compound & theory & remark & Si–Cl distance in the transition state, breaking bond [Å] & abs(ν$_{imag}$) at the TS, rigid slab [cm-1] & q$_{ads}$(TS), net Bader charge [e] & ZPE correction to E$_a$,fwd [eV] \\
\hline
decomposition of surface-bound SiCl$_3$ to surface-bound SiCl$_2$ and chlorine adatom on Mo(111) & rev-vdW-DF2 & further bonds break past the saddle & 3.13 & 29 & -0.94 & -0.02 \\
the reaction SiCl3F* → SiCl2F* + Cl* on Si-terminated C49-TiSi2(021) (axes a < c < b) & rev-vdW-DF2 & the saddle is mainly another motion than the bond's breaking & 2.08 & 84 & -0.32 & -0.03 \\
the reaction SiCl3OH* → SiCl2OH* + Cl* on Si-terminated hexagonal MoSi2(10-11) & rev-vdW-DF2 & - & 2.36 & 103 & -0.30 & -0.01 \\